Calculations on the fourth transition state in the aqueous cleavage of the Si-Si bond of SiH3-SiH3 (a cluster model of silicon) by F⁻ (3 further explicit waters, etchant at 1 mol/L, associative path; at this point: H transfer) with ωB97M-V/SMD//B3LYP-D4 yield an intrinsic atomic orbital (IAO) charge on the Si center of 1.06 e and a partial charge on the leaving silicon from intrinsic atomic orbital analysis of -0.02 e.
With r2SCAN-D4//ωB97X-D3(BJ), we obtain for the gas-phase ion-pair formation e⁻ + 1-C6H12 → CH3CH2CHCH2CHCH2⁺ + H⁻ + e⁻ (parent molecule: 1-hexene) (remark: not checked against measurements) a thermochemical threshold E_th(0 K) of 10.02 eV.
Calculations on a Zn atom (bonded to 3 O; to 4 O without the defect; 1.85 Å from the defect) at an O vacancy (charge 0; the missing O was bonded to 1 In and 2 Zn; nearest metals Zn at 1.9 Å, In at 1.9 Å, Zn at 2.3 Å, Ga at 2.8 Å and Ga at 3.0 Å) in InGaZnO4 in the amorphous phase with DFT (r2SCAN) (remark: such values missed their lab check; a learned potential made the glass) yield a ⁶⁷Zn quadrupole coupling constant (C_Q) of 22.3 MHz and an EFG tensor asymmetry of 0.78.
With HSE06 on r2SCAN+rVV10 geometries, we obtain for a 5-layer stack of MoS2 in AbA BcB CaC AcA CbC stacking (sites lettered from the bottom, anions in capitals) (remark: not checked against measurements) a change in average atomic-site electrostatic potential from layer 1 to layer 2 (numbered from the bottom up) of -43.4 mV, a change in average atomic-site electrostatic potential from layer 2 to layer 3 (numbered from the bottom up) of -51.9 mV, a change in average atomic-site electrostatic potential from layer 3 to layer 4 (numbered from the bottom up) of -1.1 mV and a change in average atomic-site electrostatic potential from layer 4 to layer 5 (numbered from the bottom up) of -56.2 mV.
With B2GP-PLYP-D3(BJ)//ωB97X-D3(BJ), we obtain for Cl⁻ loss from gaseous InCl3(py) upon electron attachment to leave InCl2(py) (py: pyridine) (remark: not checked against measurements) a thermochemical threshold E_th(0 K) of 0.50 eV.
Calculations on gaseous SrMe2 (name: dimethylstrontium) with ωB97X-D3(BJ) yield a zero-point energy correction of 1.762 eV.
With r2SCAN-D4//ωB97X-D3(BJ), we obtain for the gas-phase reaction MoH2Cp2 + Si(OH)(NH2)3 → MoH(OSi(NH2)3)Cp2 + H2 (second reactant: a molecular model of a silanol on nitride; surface modeled: silicon nitride) (remark: not checked against measurements) an enthalpy of activation at 298 K (singlet pathway, from separated reactants) of 183.4 kJ mol⁻¹.
With PBE0-D3(BJ)//ωB97X-D3(BJ), we obtain for gaseous GeH3(OSiMe3) (name: (trimethylsiloxy)germane) (remark: not checked against measurements; the ion is at best metastable) an adiabatic electron affinity (AEA) of -0.44 eV and a VDE (anion) of 1.56 eV.
Calculations on a C atom (bonded to 2 H, N and C; one of 2 alike) of intact adsorbed trimethyl(pyrrolidino)silane on uncovered (0001) face of ruthenium (surface coverage 0.99 nm⁻²) with r2SCAN+rVV10 yield an internuclear distance of the carbon-hydrogen bond of 1.10 angstrom, an internuclear distance of the carbon-nitrogen bond of 1.51 angstrom, a carbon–carbon bond length of 1.51 angstrom and a height relative to the topmost heavy atom of the surface before adsorption of 2.9 angstrom.
Calculations on an isolated neutral Al–Xe atom pair (zero of energy at infinitely separated atoms, lowest electronic state obtained) with scalar-relativistic MP2 (remark: not checked against measurements) yield an interaction energy at a separation of 1.2 Å of 67.81 eV, an interaction energy at a separation of 1.3 Å of 49.06 eV, an interaction energy at a separation of 1.4 Å of 35.39 eV, an interaction energy at a separation of 1.5 Å of 25.40 eV, an interaction energy at a separation of 1.6 Å of 18.17 eV and an interaction energy at a separation of 1.8 Å of 9.303 eV.
With DFT (r2SCAN), we obtain for an Al–N defect pair (Al_Zn–N_O) in wurtzite zinc monoxide (q = 0) (remark: such values missed their lab check, which had only other elements) an initial-state Zn 2p core-level shift ΔE_B with respect to the perfect crystal for the atom at 2.4 Å from the defect centre of -0.17 eV, an average change in zinc 2p binding energy from its perfect-crystal value for 2 atoms 2.5 Å from the defect center (initial-state approximation) of -0.17 eV, an initial-state Zn 2p core-level shift ΔE_B with respect to the perfect crystal for the atom at 3.0 Å from the defect centre of 0.13 eV, an average change in zinc 2p binding energy from its perfect-crystal value for 4 atoms 3.3 Å from the defect center (initial-state approximation) of 0.19 eV, an average change in zinc 2p binding energy from its perfect-crystal value for 2 atoms 3.8 Å from the defect center (initial-state approximation) of 0.20 eV and an average change in zinc 2p binding energy from its perfect-crystal value for 2 atoms 4.0 Å from the defect center (initial-state approximation) of 0.20 eV.
Calculations on the band of the N-H stretch of NH bonded to two Si (6 modes per cell) on β-Si3N4(10-10) surface terminated with 4.5 NH2 and 4.5 NH per nm² (slab model with a cell area of 1.3 nm²) with HSE06-D3(BJ) (remark: such values missed their lab check in r2SCAN+rVV10) yield an ω_harm (intensity-weighted mean) of 3573 1/cm.
Calculations on an O atom (bonded to 3 Ga; 2.72 Å from the defect) at interstitial H (charge -1; as a hydroxyl; nearest metals Ga at 2.3 Å, Zn at 2.3 Å, In at 2.6 Å, Ga at 2.8 Å and Ga at 3.0 Å) in amorphous In-Ga-Zn-O (In:Ga:Zn = 1:2:1) with DFT (r2SCAN) (remark: such values missed their lab check; a learned potential made the glass; it may ionize in a larger cell; metals trap two of the electrons, and in HSE06 such forms are almost never as stable as charge +1) yield a C_Q (e²qQ/h) of ¹⁷O of 5.92 MHz and an EFG tensor asymmetry of 0.26.
With PBE0-D3(BJ)/SMD//B3LYP-D4 with no outer waters, we obtain for the aqueous conversion of [Pb(NH2OH)2(H2O)3]²⁺ (roughly square pyramidal, singlet, ligand bound by 1 O on N and 1 amine N, protonated at O on N and amine N) to [Pb(NH2OH)2(H2O)]²⁺ (trigonal pyramidal, singlet, ligand bound by 2 O on N, protonated at amine N ×2) (balanced by liquid water; ligand, in any protonation state: hydroxylamine) (remark: not checked against measurements) a Gibbs energy change under standard-state conditions at 25 °C of 0.6 kJ mol⁻¹.
With scalar-relativistic r2SCAN, we obtain for an isolated neutral Sb–Os atom pair (lowest state found, repulsive part of V(R), classical collision of moving Os with stationary Sb, lab-frame projectile energy) (remark: not checked against measurements) a −(1/N)(dE/dx)_n at E = 256 eV of 690 eV Å², a −(1/N)(dE/dx)_n at E = 769 eV of 1360 eV Å², a −(1/N)(dE/dx)_n at E = 2562 eV of 2610 eV Å² and a −(1/N)(dE/dx)_n at E = 7687 eV of 4410 eV Å².
Calculations on an N dangling bond (backed by two Si) with added F (charge 0; at the interface; nearest its centre are F at 0.7 Å, N at 0.7 Å and Si at 2.0 Å) in a stack of Si3N4 on (001) silicon with PBEsol on HSE06 geometries (remark: atoms' shifts narrowly missed their lab check; one small model of the interface) yield an initial-state shift in the 1s binding energy of one nitrogen atom caused by the defect centered 3.0 Å away of -0.03 eV, a defect-induced initial-state Si 2p binding-energy shift averaged over 2 atoms 3.1 Å from the defect center of 0.02 eV, an initial-state shift in the 1s binding energy of one nitrogen atom caused by the defect centered 3.1 Å away of 0.09 eV, an initial-state shift in the 1s binding energy of one nitrogen atom caused by the defect centered 3.2 Å away of 0.20 eV, a change in Si 2p binding energy on introducing the defect (initial-state model, 2-atom average for the lower-valued of 2 kinds of site 3.2 Å from the defect centre) of -0.10 eV and an initial-state Si 2p core-level shift (CLS) in binding energy due to the defect for a single atom at 3.2 Å from its centre (higher in value of 2 inequivalent sites there) of 0.03 eV.
With r2SCAN + T-matrix and Boltzmann transport, we obtain for substitutional Mo on the Hf site in monoclinic hafnium(IV) oxide (+2 charge state, 1 × 10²⁰ defects per cm³, at 300 K within the relaxation time approximation, excluding scattering by free carriers) (remark: this method missed its lab check on dopants that give free carriers; the defect's scattering is probably a little low; the host's anharmonic force constants fit less well than usual) a vibrational frequency below which modes carry 50% of the phonon heat flux of 2.2 THz and a phonon MFP Λ at κ_cum/κ_L = 50% of 41 nm.
With TASK on r2SCAN geometries, we obtain for SiGe:Bi (F-43m, N_Bi = 3.7×10²⁰ cm⁻³, 1.56% of Si sites) (periodically doped ordered alloy, neutral impurities, r2SCAN cell parameters from before doping, excluding SOC) (remark: not checked against measurements) an E_F relative to the CB edge of 0.117 eV.
With DFT (r2SCAN), we obtain for substitutional Ag on the Al site in AlN2Ti [I41/amd] (ordered alloy) (remark: not checked against measurements) an E_sol(Ag), μ_Ag = E_bulk(Ag), μ_Al = E_bulk(Al) of 5.31 eV.
With r2SCAN+rVV10, we obtain for SiF2 on unpassivated, bare W(110) (0.88 intact molecules per nm²) a shortest adsorbate–surface Si–W distance of 2.51 angstrom, a shortest adsorbate–surface F–W distance of 2.36 angstrom and a largest Si-F bond length change upon adsorption of 0.101 angstrom.
With optB88-vdW//rev-vdW-DF2, we obtain for HCOOH adsorbed on Rh(111) precovered with 9.9 CO per nm² (1.01 nm² cell) (remark: the same calculation in rev-vdW-DF2 missed its lab check on clean surfaces) an E_ads (negative if bound) of -0.97 eV.
With LAK on r2SCAN geometries, we obtain for an O atom (bonded to 2 In and 2 Zn; 2.44 Å from the defect) at interstitial H (charge -1; as a hydroxyl; nearest metals In at 2.5 Å, Zn at 2.6 Å, Ga at 2.6 Å, In at 2.6 Å and In at 3.0 Å) in amorphous In-Ga-Zn oxide (In:Ga:Zn = 2:1:1) (remark: such values missed their lab check; a learned potential made the glass; it may ionize in a larger cell; metals trap two of the electrons, and in HSE06 such forms are almost never as stable as charge +1; includes a lasting rearrangement of the glass; the sign means little, as η is near 1) a C_Q (e²qQ/h) of ¹⁷O of -1.30 MHz.
With LC-ωPBE-D3(BJ)/SMD//B3LYP-D4 with no outer waters, we obtain for the aqueous complexation reaction [Ru(H2O)6]2+ + NH3 = [Ru(NH3)(H2O)5]2+ + H2O (remark: the same calculation in ωB97M-V/SMD missed its lab check; the method's mean absolute error on like measurements is 8.8 log units) a log stability constant (log₁₀ K) at 25 °C of 10.8.
Calculations on wurtzite Al0.83Sc0.17N with Gd on 12.5% of the cation sites (stress-free, one quasi-random Al34Sc8Gd6N48 cell) with DFT (PBEsol) yield a static dielectric tensor component ε_11 = ε_22 at constant strain (3 ∥ c) of 10.32 and a static dielectric constant along c at fixed strain of 13.76.